Simulation summary

Q: What does r²SCAN+rVV10 give for a surface O atom (bonded to 2 Hf, and to Mo of the adsorbate; 0.9 Å below the adsorbate-free surface's top heavy atom) beside the adsorbed product of the step O-H* + MoO2Cl2 → O-MoO2Cl* + HCl on hydroxylated m-HfO2(001) slab with 7.6 bridge-bonded OH per nm² of surface (θ = 0.95 nm⁻²) (remark: the product may have lower forms)?
A: The smallest bond length d(O–Hf) is 2.03 Å, the largest bond length d(O–Hf) is 2.15 Å and the substrate–adsorbate bond distance d(O–Mo) is 2.12 Å.